Calculated properties

Calculations on tetragonal Ti₂NbBi (P4₂/mmc) with r2SCAN yield a shear modulus μ of 33 GPa and a Young's modulus (Y) of 90 GPa.

With r2SCAN+rVV10, we obtain for a (010) slab of orthorhombic Hg₂CdTeSe₂ (Cmc2₁) an E_surf of 0.28 J m-2.

Calculations on monoclinic Sr₃Al₂O₆ (C2/c) with DD-RSH-CAM with spin-orbit coupling yield a theoretical E_g of 6.81 eV. Experiment gives Sr3Al2O6 (Pa-3) a band gap of 6.3 eV.

With r2SCAN, we obtain for rhombohedral Sr₃ScCrO₆ (R-3c) (face: (0 1 2)) a surface energy weighted by Wulff facet area fractions of 1.247 J m-2, a Wulff area fraction of the main facet family of 47 %, a Wulff shape flatness of 1, an elongation of the equilibrium crystal habit of 1.36, a sphericity of the equilibrium crystal shape of 0.93 and an E_f of a 5 nm nanoparticle of -3.014 eV atom⁻¹.

With r2SCAN, we obtain for tetragonal Fe₄Co (I4/mmm) a γ (most stable face and termination) of 2.61 J m-2 and a work function Φ for the most stable facet and termination of 4.90 eV.

With r2SCAN+rVV10, we obtain for tetragonal CuGa₅Te₈ (P-42m) a ρ_calc of 5.72 g/cm^3, an E_compound − E_competing phases of 7 meV per atom and a cohesive energy (E_coh) of 3.17 eV atom⁻¹.

Calculations on orthorhombic Ba₂AlGe₂ (Immm) with r2SCAN yield a theoretical E_g of 0.00 eV.

Calculations on CaNi5Si3 (Cmcm) with r2SCAN yield a mean atomic volume of 13.6 Å^3/atom.

With r2SCAN, we obtain for Sc3CP (Cmcm) a ΔH_f of -1.05 eV atom⁻¹.

With r2SCAN, we obtain for a (110) slab of cubic PdPt₇ (Fm-3m) an E_surf of 1.92 J m-2.

Calculations on rhombohedral MgB₉N (R-3m) with r2SCAN yield a ρ_calc of 2.60 g/cm^3, an E_compound − E_competing phases of -67 meV per atom and a cohesive energy (E_coh) of 6.09 eV atom⁻¹. In the lab, it shows a density of 2.57 g/cm³ (trigonal, X-ray density from lattice parameters).

With RPBE, we obtain for the (102) surface of ThScGe4 (Amm2) a RPBE ΔE_ads(*N) of -1.07 eV.